With HSE06 hybrid DFT, we obtain for tetragonal In2AlSb3 (I4/mmm, No. 139) (+3% uniaxial strain along [110]) a density of states within about 0.2 eV of the Fermi level of 0.519 states/eV per atom.
With HSE06 hybrid DFT, we obtain for cubic Cs2TaBr6 (Fm-3m, No. 225) a density of states within about 0.2 eV of the Fermi level of 1.122 states/eV per atom and an elastic constant C44 of 6.99 GPa.
Calculations on TaMoCo5Pt (P4/mmm) (on the lattice of TaMoCo5Ni) with DFT (PBEsol) yield a density of states within about 0.2 eV of the Fermi level of 0.749 states/eV per atom, a spin polarisation near the Fermi level of -1.53 % and a largest spin moment on one atom of 0.282 μB.
Calculations on tetragonal Ni5In2Pb (I4/mmm, No. 139) with TASK yield a density of states within about 0.2 eV of the Fermi level of 0.570 states/eV per atom.
With HSE06 hybrid DFT, we obtain for trigonal MgLaNi2As2 (P-3m1, No. 164) a density of states within about 0.2 eV of the Fermi level of 0.279 states/eV per atom.
With r2SCAN+D4, we obtain for tetragonal Au5Zn3 (P4/mmm, No. 123) (+1% biaxial strain in the (001) plane) a density of states within about 0.2 eV of the Fermi level of 0.222 states/eV per atom, an energy relative to the unstrained cell of 0.895 meV/atom and a mean in-plane stress, positive in tension of 1.016 GPa.
Calculations on Hf3RuRh2 (P4/mmm) with optB86b-vdW yield a density of states within about 0.2 eV of the Fermi level of 0.757 states/eV per atom.
Calculations on Pt3Ni2 (P-1) (spins alternating (100) planes) with vdW-DF2 yield a density of states within about 0.2 eV of the Fermi level of 2.176 states/eV per atom and a largest spin moment on one atom of 0.077 μB.
With HSE06 hybrid DFT, we obtain for tetragonal ZrPd5Zn (P4/mmm, No. 123) a density of states within about 0.2 eV of the Fermi level of 0.288 states/eV per atom, a shear modulus (Hill average) of 54.90 GPa, a Young's modulus (Hill average) of 146.2 GPa, an elastic constant C11 of 215.3 GPa, an elastic constant C12 of 103.6 GPa and an elastic constant C13 of 126.1 GPa.
Calculations on monoclinic NbSnSe4 (C2/m, No. 12) (on the lattice of NbSnS4) with r2SCAN+D3(BJ) yield a density of states within about 0.2 eV of the Fermi level of 0.342 states/eV per atom.
Calculations on tetragonal V4Mn (I4/m, No. 87) with DFT (PBEsol) yield a density of states within about 0.2 eV of the Fermi level of 1.063 states/eV per atom.
With rev-vdW-DF2, we obtain for trigonal NbVBr6 (P-31m, No. 162) a density of states within about 0.2 eV of the Fermi level of 0.983 states/eV per atom, a spin polarisation near the Fermi level of 6.28 % and a largest spin moment on one atom of 2.087 μB.